Computed values

Crystal; Symmetry; Method; Result
PuPb3; #221; r²SCAN; "free-carrier plasma frequency 3.80 eV; root-mean-square Fermi velocity 3.52 ×10⁵ m/s; resistivity–mean free path product (ρλ) 14.6 ×10⁻¹⁶ Ω m²"
Ti4CoNi; P4/mmm; r²SCAN; "mean net atomic charge of Ti from Bader analysis 0.79 e; mean net atomic charge of Co from Bader analysis -1.44 e; mean net atomic charge of Ni from Bader analysis -1.43 e"
NiV2Se4; #164; r2SCAN+rVV10; "energy above hull (E_hull) 69 meV/atom; cohesive energy (E_coh) 4.41 eV atom⁻¹; mass density 5.96 g/cm³"
ZrNb3In2C2; #156; r²SCAN; "σ_abs/V for a small spherical nanoparticle in water at λ = 400–700 nm 11 μm²/μm³; σ_abs/V for a small spherical nanoparticle in water at λ = 700–1350 nm 5.3 μm²/μm³"
Cr2O5; #59; HSE; theoretical bandgap 2.99 eV
ZrCuGa; #44; r²SCAN; "real part of the dielectric constant at a wavelength of 633 nm 1.6; Im(ε) at 633 nm 16"
Y2Te2S; #72; r2SCAN+rVV10; "elastic constant C11 109 GPa; elastic constant C12 51.2 GPa; elastic constant C13 34.2 GPa; elastic constant C22 132 GPa; elastic constant C23 31.1 GPa; elastic constant C33 84.1 GPa"
Tl5Te2At; #140; r2SCAN+rVV10; formation energy per atom -0.42 eV atom⁻¹
Ag2AuZn; #123; r²SCAN; "unscreened free-electron (Drude) plasma energy 8.51 eV; plasmonic quality factor −ε1/ε2 at 633 nm 2.5; opaque-surface solar absorptance α_sol 17 %; light transmittance τv of a 10 nm layer 40 %; energy width ΔE of the hyperbolic window 0.00 eV; absorptive part ε2 of the interband dielectric function averaged from 800 to 2500 nm 20"
Zr4GaC2Bi; #187; r²SCAN; g(EF) 0.29 per eV per atom
Rb2NaScI6; #225; r2SCAN+rVV10; energy separation between the two highest valence bands 0.00 eV
TlBiMgBr6; #163; r2SCAN+rVV10; "energy above hull (E_hull) 34 meV/atom; cohesive energy (E_coh) 2.86 eV atom⁻¹; mass density 4.93 g/cm³; SOC-corrected formation energy -1.065 eV atom⁻¹"